DFT results

* zinc oxide ZnO (space group F-43m), (110) facet, 8.2 Å film: PBE+D3(BJ)+U E_vac − E_CBM 4.59 eV; vs observed: ZnO (P63mc): electron affinity 4.2 eV (approximate value)
* ordered SnS0.5Se0.5 (space group P2_1/m): r²SCAN+rVV10 calculated electronic band gap 0.79 eV
* GeI2Y2 (space group R-3m), 2D sheet, 1 layer: LDA (remark: doubtful: it includes the strain energy of another functional's geometry) E_f -1.46 eV/atom
* strontium silicide SrSi2 (space group P-3m1): PET-OMAD-S (machine-learned potential) lowest optical phonon frequency at Γ (imaginary shown as negative) 158.1 cm^-1